compound & case & theory & remark & result \\
\hline
interstitial H in amorphous In-Ga-Zn-O with an In:Ga:Zn atomic ratio of 1:1:2 & number of atoms: 162, sample index: 2, Fermi level: CBM, reference: ½H$_{2}$ & DD-PBE0 & a learned potential made the glass; the activation energy is too high, to judge by measurements & formation energy of the most stable site plus percolation barrier for migration, charge +1 0.81 eV \\
an O vacancy in amorphous In-Zn oxide (In:Zn = 2:1) & mean over samples, Fermi level at the conduction band minimum, against ½O2 & HSE06 (relaxed in HSE06) & a learned potential made the glass; not checked against measurements & formation energy of the most stable site plus percolation barrier for migration, charge +2 2.44 eV \\
oxygen vacancy in amorphous In–Ga–Zn–O (In:Ga:Zn = 4:2:3) & number of atoms: 168, sample index: 5, Fermi level: CBM, reference: ½O$_{2}$ & DFT-r2SCAN & a learned potential made the glass; not checked against measurements & formation energy of the most stable site plus percolation barrier for migration, charge +2 3.28 eV \\
missing oxygen atom in amorphous Ga-Zn oxide with an Ga-to-Zn atomic ratio of 1:1 & number of atoms: 162, sample index: 5, Fermi level: CBM, reference: ½O$_{2}$ & HSE06 (relaxed in HSE06) & a learned potential made the glass; not checked against measurements; a lower path may be missing & formation energy of the most stable site plus percolation barrier for migration, charge +2 5.05 eV \\